* Ba4BiSbO in I4mm: r²SCAN+rVV10 upper limit of the phonon spectrum 341 cm⁻¹, highest Γ-point LO phonon wavenumber 257 cm⁻¹, DOS-weighted average phonon frequency ωav 102 cm⁻¹, θD (from mean phonon frequency) 196 K, maximum phonon gap 46 cm⁻¹, zero-point vibrational energy (ZPVE) 19.0 meV per atom
* Ag3TiF8 in C222: DFT-r2SCAN (remark: has imaginary modes; may be too low, without LO-TO splitting) upper limit of the phonon spectrum 601 cm⁻¹
* CuSi2P3 in Cc: DFT-r2SCAN upper limit of the phonon spectrum 535 cm⁻¹, highest Γ-point LO phonon wavenumber 535 cm⁻¹, DOS-weighted average phonon frequency ωav 305 cm⁻¹, θD (from mean phonon frequency) 585 K, maximum phonon gap 26 cm⁻¹, zero-point vibrational energy (ZPVE) 56.7 meV per atom
* Sn1 Te4 Y2 in #12: r²SCAN+rVV10 upper limit of the phonon spectrum 196 cm⁻¹, highest Γ-point LO phonon wavenumber 196 cm⁻¹, DOS-weighted average phonon frequency ωav 100 cm⁻¹, θD (from mean phonon frequency) 192 K, maximum phonon gap 0 cm⁻¹, zero-point vibrational energy (ZPVE) 18.6 meV per atom
* MnV3O9 in C2/c: r²SCAN+U upper limit of the phonon spectrum 1030 cm⁻¹, highest Γ-point LO phonon wavenumber 1029 cm⁻¹
* Hg1 In1 in #166: DFT-r2SCAN upper limit of the phonon spectrum 121 cm⁻¹, DOS-weighted average phonon frequency ωav 59 cm⁻¹, θD (from mean phonon frequency) 114 K, maximum phonon gap 0 cm⁻¹, zero-point vibrational energy (ZPVE) 11.0 meV per atom, specific heat capacity at constant volume cV (T = 298 K) 0.157 kJ/(kg K)
* BaTe in Pm-3m: r²SCAN+rVV10 upper limit of the phonon spectrum 133 cm⁻¹, highest Γ-point LO phonon wavenumber 133 cm⁻¹, DOS-weighted average phonon frequency ωav 74 cm⁻¹, θD (from mean phonon frequency) 142 K, maximum phonon gap 0 cm⁻¹, zero-point vibrational energy (ZPVE) 13.7 meV per atom
* As1 Cr1 O6 V1 in #102: r²SCAN+U upper limit of the phonon spectrum 810 cm⁻¹, DOS-weighted average phonon frequency ωav 442 cm⁻¹, θD (from mean phonon frequency) 848 K, maximum phonon gap 8 cm⁻¹, zero-point vibrational energy (ZPVE) 82.2 meV per atom, specific heat capacity at constant volume cV (T = 298 K) 0.563 kJ/(kg K)
* La2Ti2O5Se2 in C2/m: DFT-r2SCAN upper limit of the phonon spectrum 1014 cm⁻¹, highest Γ-point LO phonon wavenumber 1014 cm⁻¹
* Mn1 N5 Sr6 in #193: DFT-r2SCAN upper limit of the phonon spectrum 714 cm⁻¹, highest Γ-point LO phonon wavenumber 712 cm⁻¹, DOS-weighted average phonon frequency ωav 237 cm⁻¹, θD (from mean phonon frequency) 455 K, maximum phonon gap 189 cm⁻¹, zero-point vibrational energy (ZPVE) 44.1 meV per atom
* Ba3 S5 Ti1 in #140: r²SCAN+rVV10 upper limit of the phonon spectrum 500 cm⁻¹, highest Γ-point LO phonon wavenumber 500 cm⁻¹, DOS-weighted average phonon frequency ωav 172 cm⁻¹, θD (from mean phonon frequency) 331 K, maximum phonon gap 178 cm⁻¹, zero-point vibrational energy (ZPVE) 32.1 meV per atom
* Cu1 Ge2 P3 in #9: DFT-r2SCAN upper limit of the phonon spectrum 405 cm⁻¹, highest Γ-point LO phonon wavenumber 405 cm⁻¹, DOS-weighted average phonon frequency ωav 247 cm⁻¹, θD (from mean phonon frequency) 475 K, maximum phonon gap 91 cm⁻¹, zero-point vibrational energy (ZPVE) 46.0 meV per atom [experimental value: Cu1 Ge2 P3 (phase not stated): Debye temperature 429 K (from elastic constants)]
* As1 Ba1 Cd1 F1 in #129: DFT-r2SCAN upper limit of the phonon spectrum 327 cm⁻¹, highest Γ-point LO phonon wavenumber 327 cm⁻¹, DOS-weighted average phonon frequency ωav 136 cm⁻¹, θD (from mean phonon frequency) 260 K, maximum phonon gap 0 cm⁻¹, zero-point vibrational energy (ZPVE) 25.2 meV per atom
* Co1 F6 Mg1 Zn1 in #163: r²SCAN+U upper limit of the phonon spectrum 535 cm⁻¹, highest Γ-point LO phonon wavenumber 535 cm⁻¹, DOS-weighted average phonon frequency ωav 283 cm⁻¹, θD (from mean phonon frequency) 543 K, maximum phonon gap 0 cm⁻¹, zero-point vibrational energy (ZPVE) 52.6 meV per atom
* Bi4 Mn1 S7 in #12: DFT-r2SCAN upper limit of the phonon spectrum 306 cm⁻¹, highest Γ-point LO phonon wavenumber 305 cm⁻¹, DOS-weighted average phonon frequency ωav 150 cm⁻¹, θD (from mean phonon frequency) 288 K, maximum phonon gap 0 cm⁻¹, zero-point vibrational energy (ZPVE) 27.9 meV per atom
* cubic antiperovskite K₃OI: r²SCAN+rVV10 upper limit of the phonon spectrum 319 cm⁻¹, highest Γ-point LO phonon wavenumber 314 cm⁻¹, DOS-weighted average phonon frequency ωav 130 cm⁻¹, θD (from mean phonon frequency) 249 K, maximum phonon gap 20 cm⁻¹, zero-point vibrational energy (ZPVE) 24.2 meV per atom